First-principles data

tetragonal NaBTiO<sub>4</sub> (space group I-4), zinc incorporated on the boron sublattice, substituted fraction x = 1/5 by RS-DDH => net μ<sub>spin</sub> per cell 1 Bohr magnetons, highest spin moment of any atom 0.083 Bohr magnetons
(110) tetragonal Ta<sub>2</sub>Nb<sub>5</sub> surface (space group I4/mmm), d<sub>slab</sub> = 11.6 Å by N12 => computed VBM–CBM gap 0.0 eV
tetragonal ordered Zr<sub>0.5</sub>Ti<sub>0.5</sub>Fe (space group P4/mmm) by DFT-LDA (remark: doubtful) => mean density of states in a window of roughly ±0.4 eV centred on E<sub>F</sub> 0.685 states/eV per atom
rhombohedral MgAu<sub>4</sub>Zn<sub>2</sub>Al (space group R-3m), silicon incorporated on the aluminum sublattice, substituted fraction x = 1/4 by vdW-DF2 (remark: doubtful: it includes the strain energy of another functional's geometry) => ΔE<sub>sub</sub> 1.8 eV
Sc3Ru3BP2 (space group P-62m), (10-10) surface, 22.6 Å film by r2SCAN meta-GGA => E<sub>surf</sub> 2.2 J m-2
orthorhombic NbTi<sub>3</sub>O<sub>8</sub> (space group Pmm2), neutral niobium-on-titanium antisite (site 1 of 3), 24 atoms per supercell, pure elements as reference by DFT (PBEsol) => defect formation energy 2.2 eV
PdGeS3 (space group Cmc21) by r²SCAN+rVV10 => lattice parameter a 3.450 angstrom, lattice parameter b 20.68 angstrom, unit-cell edge length c 6.003 angstrom, mass density 4.270 g/cc, average nearest-neighbor distance 2.257 angstrom, average interlayer distance d 10.34 angstrom; vs observed: PdGeS3 (monoclinic): density = 4.298 g/cm³ (X-ray density)
orthorhombic Cs<sub>2</sub>AuSb (space group Cmcm), tellurium incorporated on the antimony sublattice, substituted fraction x = 1/8 by SOGGA (remark: doubtful: it includes the strain energy of another functional's geometry) => ΔE<sub>sub</sub> 0.0 eV